DFT results

When CaMg<sub>5</sub>Bi<sub>4</sub> (P-3m1) is calculated with rSCAN, the enthalpy of formation is -0.5 eV/atom. When In<sub>6</sub>P<sub>3</sub>BiSb<sub>2</sub> (P3m1) is calculated with DFT-HSE06, the enthalpy of formation is -0.2 eV/atom. When Sr<sub>3</sub>ZnO<sub>4</sub> (Cmmm) is calculated with MACE-MPA-0 (machine-learned potential), the enthalpy of formation is -2.4 eV/atom. We ran PBEsol+D3(BJ) on SnAgSb (P4/nmm) (remark: doubtful: it includes the strain energy of another functional's geometry) and found that its enthalpy of formation is 0.1 eV/atom. When BaSrHgSb2 (Cmc21) is calculated with DFT-r2SCAN, the enthalpy of formation is -1.0 eV/atom. When SnSiC<sub>3</sub> (R-3m) is calculated with DFT-HSE06 (remark: doubtful: it includes the strain energy of another functional's geometry), the enthalpy of formation is 0.9 eV/atom. When Cd<sub>2</sub>GeSe<sub>4</sub> (I-4) is calculated with DFT-HSE06, the enthalpy of formation is -0.6 eV/atom. We ran rSCAN on TaWMo<sub>4</sub> (P-3m1) (remark: doubtful: it includes the strain energy of another functional's geometry) and found that its enthalpy of formation is -0.1 eV/atom. We ran DFT-r2SCAN on CdCuO2 (I-42d) and found that its enthalpy of formation is -0.8 eV/atom. We ran DFT-PBEsol on Bi2In2SO5 (P1) and found that its enthalpy of formation is -1.2 eV/atom. When ScRhCuSi (F-43m) is calculated with PET-OMAD-S (machine-learned potential), the enthalpy of formation is -0.7 eV/atom. When BaMg<sub>6</sub>Al<sub>2</sub> (P4/mmm) is calculated with DFT-r2SCAN, the enthalpy of formation is -0.1 eV/atom.